Simulation summary

Within RPBE//r2SCAN+rVV10, the etch step *Cu + *H → CuH(g) (the Cu is an adatom, and takes H from the terrace) on Cu(111) with 1.1×10¹⁴ cm⁻² H adsorbed on the terrace (0.88 nm² supercell) (remark: not checked against measurements; a higher saddle may lie on the way; the product is barely a minimum) is found to have a reverse barrier from the adsorbed products of 0.00 eV. Within r2SCAN ΔSCF on r2SCAN+rVV10 geometries, a Zr atom (in C11H24N3Zr, which has no bond to the surface; bonded to 3 N and 5 C) of reacted ZrCp(NMe2)3 (turned into C11H24N3Zr (with H from the slab, with no bond to the surface)) on Ru(0001) with 1 ML of H in fcc sites (adsorbed at a surface density of 0.99 × 10¹⁴ per cm²) (remark: not checked against measurements; other products may be lower; less sure for a transition metal in a compound) is found to have an initial-state part of the Zr 3d5/2 shift (relative to Zr bonded to 3 N and 5 C in gaseous ZrCp(NMe2)3, after adding the adsorbate-free surface's work function) of 2.82 eV. MoOCl2 adsorbed on Si-terminated t-MoSi2(112) was studied in optB88-vdW//rev-vdW-DF2 (remark: the same calculation in rev-vdW-DF2 missed its lab check; some starts fell apart, so it may be short-lived), where its adsorption energy E_ads (negative = bound) equals -3.98 eV and its formation energy referenced to solid Mo and gas-phase HCl, H2O and H2 equals -3.21 eV. Within rev-vdW-DF2, inward diffusion of H at the Rh(110) surface (1.6 H atoms/nm², from its most stable site up to 2.15 Å deep to that 2.15 to 4.3 Å deep) is found to have an overall activation energy (no ZPE) of 0.42 eV, a ZPE correction to the activation energy of 0.05 eV and a frequency prefactor evaluated at 300 °C of 7.4e+12 s⁻¹.